AuVO2 (R-3m) was studied in MACE-MPA-0 (machine-learned potential), where its volume per atom equals 17 Å^3/atom.

Within SCAN, Si3GeO8 (C2) is found to have a hole eff. mass (directional harmonic avg.) of 2.376 m0.